First-principles data

## MnTi2 [I4/mmm]
DFT-r2SCAN results
magnetic moment: 0.38 μB per atom

## Zr16GaBi15O56 [R-3m]
DFT-r2SCAN results
magnetic moment: 0.00 μB per atom

## Zn3CuPd [I4mm]
DFT-r2SCAN results
magnetic moment: 0.00 μB per atom

## MgAgF3 [Pnma]
DFT-r2SCAN results
magnetic moment: 0.00 μB per atom

## Ba17Cr12SnS36 [P1]
DFT-HSE06 results
remark: the magnetic order is undecided
magnetic moment: 0.09 μB per atom

## Bi2Ag2Ca [Cmcm]
DFT-r2SCAN results
magnetic moment: 0.00 μB per atom

## BaPtGe [P213]
DFT-r2SCAN results
magnetic moment: 0.00 μB per atom

## Lu2SrSe4 [Pnma]
DFT-r2SCAN results
magnetic moment: 0.00 μB per atom

## TaSe7F48 [R-3]
HSE06+D3 results
remark: the magnetic order is undecided
magnetic moment: 0.02 μB per atom

## AlHo3N [Pm-3m]
DFT-r2SCAN results
remark: 4f moments left out
magnetic moment: 0.00 μB per atom

## Mg4Cu8Ge4AsTe15 [Cm]
HSEsol results
magnetic moment: 0.00 μB per atom

## ZrUC2 [R-3m]
r2SCAN+rVV10 results
magnetic moment: 0.00 μB per atom

## tantalum dioxide [I41/a]
DFT-r2SCAN results
magnetic moment: 0.00 μB per atom

## Al4Fe3Mn [I4/mmm]
DFT-r2SCAN results
magnetic moment: 0.71 μB per atom

## AlPdLi2 [F-43m]
DFT-PBEsol results
magnetic moment: 0.00 μB per atom

## Hg8Zn3TiTe12 [P1]
r2SCAN+rVV10 results
remark: the magnetic order is undecided
magnetic moment: 0.00 μB per atom